Q: What does DFT (r2SCAN) give for TiMnCo2Rh2Al2 (space group P-4m2)?
A: The occupation n_3d per Ti atom is 2.8, the occupied Ti 3d band center relative to the Fermi level is -2.67 eV, the occupation n_3d per Mn atom is 5.6, the occupied Mn 3d band center relative to the Fermi level is -2.54 eV, the occupation n_3d per Co atom is 7.9 and the occupied Co 3d band center relative to the Fermi level is -1.92 eV.

Task: estimate the DFT (r2SCAN) result for Sr2Pt4Ge3Bi (space group P-4m2).
Answer: occupation n_5d per Pt atom 9.1, occupied Pt 5d band center relative to the Fermi level -3.55 eV, occupation n_4s per Ge atom 1.6, occupied Ge 4s band center relative to the Fermi level -8.94 eV, occupation n_4p per Ge atom 3.0 and occupied Ge 4p band center relative to the Fermi level -3.71 eV

Q: What does r2SCAN+U give for MnAsO4 (space group P21/c)?
A: The occupation n_3d per Mn atom is 4.9, the mean energy of the filled manganese 3d states measured from the valence band edge is -3.61 eV, the occupation n_4s per As atom is 0.5, the mean energy of the filled arsenic 4s states measured from the valence band edge is -9.38 eV, the occupation n_4p per As atom is 1.1 and the mean energy of the filled arsenic 4p states measured from the valence band edge is -5.51 eV.

Q: What does DFT (r2SCAN) give for Y6As2PSe3 (space group C2/m)?
A: The occupation n_4d per Y atom is 2.0, the occupation n_4s per As atom is 1.5, the occupied As 4s band center relative to the Fermi level is -11.49 eV, the occupation n_4p per As atom is 4.0, the occupied As 4p band center relative to the Fermi level is -3.33 eV and the occupation n_3p per P atom is 4.0.

Task: estimate the DFT (r2SCAN) result for Ti4Nb3Pt2 (space group P-3m1).
Answer: occupation n_3d per Ti atom 2.8, occupied Ti 3d band center relative to the Fermi level -1.73 eV, occupation n_4d per Nb atom 4.6, occupied Nb 4d band center relative to the Fermi level -1.66 eV, occupation n_5d per Pt atom 8.7 and occupied Pt 5d band center relative to the Fermi level -4.43 eV

Task: estimate the DFT (r2SCAN) result for NaZnIn(SO4)3 (space group R3c).
Answer: occupation n_3d per Zn atom 10, mean energy of the filled zinc 3d states measured from the valence band edge -3.66 eV, occupation n_5s per In atom 0.5, mean energy of the filled indium 5s states measured from the valence band edge -7.62 eV, occupation n_5p per In atom 0.8 and mean energy of the filled indium 5p states measured from the valence band edge -6.12 eV

Q: What does r2SCAN+rVV10 give for La3Sb (space group Pm-3m)?
A: The occupation n_5p per Sb atom is 3.5 and the occupied Sb 5p band center relative to the Fermi level is -2.82 eV.

Task: estimate the DFT (r2SCAN) result for Y3Sc4Pd4 (space group Immm).
Answer: occupation n_4d per Y atom 2.0, occupied Y 4d band center relative to the Fermi level -1.75 eV, occupation n_3d per Sc atom 1.8, occupied Sc 3d band center relative to the Fermi level -1.60 eV, occupation n_4d per Pd atom 9.3 and occupied Pd 4d band center relative to the Fermi level -3.63 eV